DFT results

Compound; Symmetry; Case; Functional; Remark; Transverse Lorentz-force magnetoresistance Δρ/ρ (mean over three axes, B × MFP = 100 T nm) [%]; Transverse Lorentz-force magnetoresistance Δρ/ρ (mean over three axes, B × MFP = 1000 T nm) [%]; Orbital contribution to the longitudinal magnetoresistance at Bλ = 100 T nm, averaged over x, y and z [%]; Orbital contribution to the longitudinal magnetoresistance at Bλ = 1000 T nm, averaged over x, y and z [%]
LuPtP; P-6m2; r2SCAN structure; LAK + Boltzmann transport with a constant mean free path; "not checked against measurements; the lattice has imaginary phonons at 295 K in one or more functionals"; 0.21; 12; 0.033; 2.0
NiHfP; Pnma, #62; crystal structure from r2SCAN, cell edges b, a, c in order of increasing length; PBEsol + Boltzmann transport with a constant mean free path; not checked against measurements; 2.4; 53; 1.5; 29
Heusler InAu2Sc; -; after r2SCAN structural relaxation; HSE06 + Boltzmann transport with a constant mean free path; not checked against measurements; 1.4; 43; 0.97; 14
Heusler AlScAu2; -; after r2SCAN structural relaxation; HSE06 + Boltzmann transport with a constant mean free path; not checked against measurements; 1.2; 41; 0.74; 9.8
Pd2Y3Si3; Cmcm, #63; structure optimized with r2SCAN, axes chosen so that c > b > a; PBEsol + Boltzmann transport with a constant mean free path; not checked against measurements; 1.6; 37; 0.60; 12
Ba2N; R-3m; r2SCAN structure; PBEsol + Boltzmann transport with a constant mean free path; "not checked against measurements; without dispersion, so weakly bound layers or chains may lie too far apart"; 0.56; 27; 0.55; 21
D022 NbAl3; -; after r2SCAN structural relaxation; LAK + Boltzmann transport with a constant mean free path; not checked against measurements; 2.8; 94; 0.58; 7.9
Hg2K; Imma, #74; structure optimized with r2SCAN, axes chosen so that c > b > a; r2SCAN + Boltzmann transport with a constant mean free path; not checked against measurements; 1.8; 42; 1.5; 25
MgSr; Pm-3m, #221; after r2SCAN structural relaxation; PBEsol + Boltzmann transport with a constant mean free path; not checked against measurements; 1.9; 38; 0.59; 11
ordered Zr0.5Ti0.5Te2; P2/m, #10; r2SCAN-relaxed structure, b < c < a; HSE06 + Boltzmann transport with a constant mean free path; "not checked against measurements; without dispersion, so weakly bound layers or chains may lie too far apart"; 4.8; 120; 2.2; 23
alpha-YAl3; -; after r2SCAN structural relaxation; r2SCAN+SOC + Boltzmann transport with a constant mean free path; not checked against measurements; 2.5; 58; 1.3; 31
Sn3Sr; R-3m, #166; after r2SCAN structural relaxation; LAK + Boltzmann transport with a constant mean free path; not checked against measurements; 4.5; 78; 2.4; 33
L12 Pt3Zn; Pm-3m; r2SCAN structure; r2SCAN+SOC + Boltzmann transport with a constant mean free path; not checked against measurements; 0.86; 39; 0.38; 13
Zr5AlSb3; P63/mcm; r2SCAN structure; PBEsol + Boltzmann transport with a constant mean free path; not checked against measurements; 5.5; 110; 2.8; 28
YAlGe; Cmcm; r2SCAN structure, axes a < c < b; r2SCAN+SOC + Boltzmann transport with a constant mean free path; not checked against measurements; 1.6; 40; 0.54; 14
AlOs; Pm-3m, #221; after r2SCAN structural relaxation; PBEsol + Boltzmann transport with a constant mean free path; not checked against measurements; 0.57; 15; 0.12; 2.8